Computed values

- monolayer GaSe on W(111): r2SCAN+rVV10 (remark: the sheet didn't stay whole) energy per unit area to separate the interface into unrelaxed slabs 3.81 J/m^2, equilibrium interlayer distance deq 1.81 Å, contact work function 4.24 eV, vacuum level change (sheet-covered minus bare surface) 0.737 eV
- monoclinic HfZrO4(001) [ferroelectric hafnia (100)] on top of Ca2Ta2O7(100): r2SCAN+rVV10 with HSE06 band edges barrier height for holes going from HfZrO4 to Ca2Ta2O7 -2.98 eV, barrier height for electrons going from Ca2Ta2O7 to HfZrO4 -0.970 eV
- MoSe2 on ZrSe2: r2SCAN+rVV10 interlayer adhesion energy 15.6 meV Å⁻², van der Waals gap 3.49 Å, interface dipole Δ -0.0770 eV
- a-ZrO2 covered by HfSc: r2SCAN (remark: a learned potential made the glass; this method failed a lab check: effective work function on HfO₂) eWF 3.61 eV
- Bi2GeTe4(0001) on top of GdVO4(100): r2SCAN+rVV10 with HSE06 band edges (remark: 4f levels left out) barrier height for holes going from Bi2GeTe4 to GdVO4 3.51 eV, barrier height for electrons going from GdVO4 to Bi2GeTe4 -0.605 eV
- Cmcm ScGe2(010) on Fm-3m Pd(100): r2SCAN+rVV10 work of separation W_sep 4.68 J/m^2, closest atomic contact across the interface 2.55 Å, ΔΦ (ScGe2 relative to Pd) -0.0962 eV
- Ta(110) on top of monoclinic Al2O3(100): r2SCAN+rVV10 closest atomic contact across the interface 2.30 Å, interface dipole Δ 1.85 eV
- W on AlAs(110): r2SCAN with HSE06 band edges (remark: this method failed a lab check: a barrier's change between two contacts on one III–V crystal; this method failed a lab check: a barrier's change between two nitrides or other such compounds on Si or Ge) ΦBn 0.576 eV, ΦBp 1.42 eV
- monolayer PbI2/Tl(0001): r2SCAN+rVV10 with HSE06 band edges (remark: this method failed a lab check: a barrier's change between two contacts, against spectra) ΦBp 3.01 eV
- Fd-3m ScNi2(111) on Cmce LaOS(111): r2SCAN+rVV10 with HSE06 band edges (remark: this method failed a lab check: a barrier's change between two metals on one substrate) ΦBn 0.726 eV, ΦBp 1.79 eV
- I41/amd TbVO4(100) on P42/nmc ZrO2(101): r2SCAN+rVV10 work of separation W_sep 1.33 J/m^2, closest atomic contact across the interface 2.11 Å, interface dipole Δ 0.458 eV
- Li2AgSb(110) on top of Si(110): r2SCAN+rVV10 work of separation W_sep 1.51 J/m^2, closest atomic contact across the interface 2.53 Å, interface dipole Δ -1.14 eV
- SrIn2P2(10-12) on top of KMgF3(100): r2SCAN+rVV10 work of separation W_sep 0.674 J/m^2, closest atomic contact across the interface 2.50 Å, interface dipole Δ 2.15 eV
- P63/mmc Mg(0001) on R32 Ni3Se2(10-11): r2SCAN+rVV10 work of separation W_sep 1.32 J/m^2, closest atomic contact across the interface 2.53 Å, ΔΦ (Mg relative to Ni3Se2) -0.783 eV
- bilayer with MgCl2 on top of GaS: r2SCAN+rVV10 with HSE06 band edges (remark: this method failed a lab check: barrier for holes) barrier height for holes going from GaS to MgCl2 2.40 eV
- ZrSe3(001) on top of BaO(100): r2SCAN+rVV10 work of separation W_sep 0.413 J/m^2, closest atomic contact across the interface 3.56 Å, interface dipole Δ 1.48 eV